{"compound": "WAlO4", "space_group": "C2/m", "system": "Pb substituting for Al, 1 in 6", "method": "HSE06 hybrid DFT", "ΔE_sub [eV]": 7.9}
{"compound": "Ba2SiS4", "space_group": "P21/m", "system": "Ga substituting for Si, 1 in 4", "method": "HSE06 hybrid DFT", "remark": "doubtful: it includes the strain energy of another functional's geometry", "ΔE_sub [eV]": 2.1}
{"compound": "tetragonal ordered Mg0.4Zn0.6S0.8Se0.2", "space_group": "#119", "system": "chlorine substitutional on sulfur (next to 4 Zn), 1 in 12", "method": "HSE06 hybrid DFT", "remark": "doubtful: it includes the strain energy of another functional's geometry", "ΔE_sub [eV]": 2.1}
{"compound": "monoclinic HgIn4SeTe2", "space_group": "#10", "system": "antimony substitutional on mercury, 1 in 4", "method": "optB86b-vdW", "remark": "doubtful: it includes the strain energy of another functional's geometry", "ΔE_sub [eV]": 0.0}
{"compound": "monoclinic Ta3Hf2Ge4", "space_group": "#14", "system": "zinc substitutional on germanium (next to 1 Ge, 4 Hf and 4 Ta), 1 in 16", "method": "HSE06 hybrid DFT", "ΔE_sub [eV]": 0.4}
{"compound": "tetragonal Sn3CuPd4Sr2", "space_group": "#115", "system": "indium substitutional on palladium (site 1 of 3), 1 in 16", "method": "r2SCAN+D3(BJ)-ATM", "ΔE_sub [eV]": 0.8}
{"compound": "monoclinic PdLa2Ge2", "space_group": "#12", "system": "platinum substitutional on palladium, 1 in 6", "method": "PET-OMat-S (machine-learned potential)", "ΔE_sub [eV]": -0.4}
{"compound": "Cu3SbSe4", "space_group": "I-42m", "system": "Nb substituting for Sb, 1 in 4", "method": "r2SCAN meta-GGA", "ΔE_sub [eV]": -1.7}
{"compound": "orthorhombic CuScBaTe3", "space_group": "#63", "system": "lead substitutional on barium, 1 in 6", "method": "MACE-MPA-0 (machine-learned potential)", "ΔE_sub [eV]": 3.1}
{"compound": "tetragonal ordered TiVGe0.5Si0.5", "space_group": "#99", "system": "niobium substitutional on vanadium, 1 in 8", "method": "r2SCAN+SOC", "ΔE_sub [eV]": 0.4}
{"compound": "orthorhombic Cu4Ca2GeAs3", "space_group": "#21", "system": "lead substitutional on arsenic (4-fold site), 1 in 9", "method": "DFT-LDA", "remark": "doubtful: it includes the strain energy of another functional's geometry", "ΔE_sub [eV]": 1.0}
{"compound": "Ca5Au4In", "space_group": "P4/mmm", "system": "Pd substituting for Au (site 2 of 2), 1 in 16", "method": "r2SCAN meta-GGA", "ΔE_sub [eV]": 0.4}
{"compound": "orthorhombic NbHf3C4", "space_group": "#65", "system": "oxygen substitutional on carbon (next to 4 Hf and 2 Nb), 1 in 16", "method": "SevenNet-l3i5 (machine-learned potential)", "ΔE_sub [eV]": -3.1}
{"compound": "cubic IrCr2", "space_group": "#227", "system": "copper substitutional on chromium, 1 in 16", "method": "HSE06 hybrid DFT", "remark": "doubtful: it includes the strain energy of another functional's geometry", "ΔE_sub [eV]": 0.6}
{"compound": "AgCu3Al6", "space_group": "P3m1", "system": "Si substituting for Al (site 2 of 6), 1 in 18", "method": "DFT (PBEsol)", "ΔE_sub [eV]": 0.7}
{"compound": "trigonal Zr2ScBa3O9", "space_group": "#164", "system": "strontium substitutional on barium (site 2 of 2), 1 in 6", "method": "r2SCAN+SOC", "ΔE_sub [eV]": 0.3}